First-principles data

PBEsol on HSE06 geometries gives a W atom occupying a Hf lattice site complexed with a Ca atom occupying a Hf lattice site in monoclinic hafnium oxide (space group P2_1/c, No. 14) (charge +1, spin 1/2, about C1 symmetry, nucleus: O with 3 Hf at 2.04 to 2.16 Å, 2.61 Å from the atom with the most spin) (remark: this charge is never the stable one) an isotropic hyperfine parameter a for ¹⁷O of -9.34 MHz, a ¹⁷O anisotropic HFCC A_aniso (A∥ = A_iso + 2A_aniso) of -21.4 MHz, a ¹⁷O quadrupolar coupling constant C_Q of -2.11 MHz and a net unpaired spin inside the atomic Voronoi polyhedron of 0.137 electrons.